## CaPtF6 in R-3, no. 148
r2SCAN shifted to the HSE06 gap results
refractive index at 589 nm (across c): 1.59
refractive index at 589 nm (along c): 1.61

## Ba2Sr in P-3m1, no. 164
r2SCAN results
volume: 62.9 Å³/atom

## BaAu2Ga3 in P6/mmm, no. 191
r2SCAN results
states at the Fermi level: 0.37 per eV per atom

## Zr2TaNbGe2 in Immm, no. 71
r2SCAN results
formation energy: -0.75 eV/atom

## HfNiRhZn in I-4m2, no. 119
r2SCAN results
plasma frequency: 4.89 eV
rms Fermi velocity: 6.56 ×10⁵ m/s
resistivity times mean free path: 13.7 ×10⁻¹⁶ Ω m²
lowest plasma frequency: 2.80 eV
highest plasma frequency: 7.48 eV
resistivity times mean free path along best axis: 5.83 ×10⁻¹⁶ Ω m²

## C8H12F6N4O6S2Zn in P-1, no. 2
r2SCAN+rVV10 results
electron mass (at 3° from [01−1]): 5.8 m_e

## Na2Ni5O10 in P-1
r2SCAN+U results
field gradient Vzz (Na): -1.19 ×10²¹ V/m²
field gradient's asymmetry (Na): 0.26
quadrupole coupling size (Na): 3.00 MHz
highest NQR line (Na): 1.51 MHz

## Cs2MgCdAs2 in P-4m2, no. 115
r2SCAN+rVV10 results
electron effective mass: 0.28 m_e

## TiVFe2 in Fm-3m, no. 225
r2SCAN + SOC results
spin magnetisation: 0.29 T

## Li3Ba2TaN4 in C2/c
r2SCAN results
density: 5.73 g/cm³

## RbBaFe2Br8 in P-1
r2SCAN+U+rVV10 results
volume: 33.0 Å³/atom

## paraelectric SbSI
r2SCAN+rVV10 results
shear modulus: 12.2 GPa
Young's modulus: 30.8 GPa
Poisson ratio: 0.26
density: 5.17 g/cm³
hydrostatic bulk modulus: 20.2 GPa
universal anisotropy index: 1.5
lab value: density 5.33 g/cm³ (308 K, X-ray)

## NiAlAm3S7 in P63, no. 173
r2SCAN results
electron effective mass: 17.00 m_e

## Nd3N2SeBr in Pnma, no. 62
r2SCAN+rVV10 results
nearest neighbours (Nd–N): 2.16 Å
nearest neighbours (Nd–Se): 2.92 Å
nearest neighbours (Nd–Br): 3.08 Å

## Rb3Pm2SmO6 in C2/m
HSE06 results
remark: 4f levels left out
calculated least direct gap: 4.97 eV

## LaNi4Zn8 in I4/mmm, no. 139
r2SCAN results
field gradient Vzz (La): 11.2 ×10²¹ V/m²
field gradient's asymmetry (La): 0.00
quadrupole coupling size (La): 56.0 MHz
highest NQR line (La): 12.0 MHz
field gradient Vzz (Ni): -3.23 ×10²¹ V/m²
field gradient's asymmetry (Ni): 0.09